Calculated properties

| compound | space group | functional | result |
|---|---|---|---|
| Sc2CoGeSi | C2/m | r²SCAN | bulk modulus 116 GPa |
| AgPtF5 | C2/c | r²SCAN | hole effective mass m_h* at 19° from [001] 2.9 m_0; effective hole mass parallel to b 6.6 m_0; m* of holes at 19° from the normal to (100) 14 m_0 |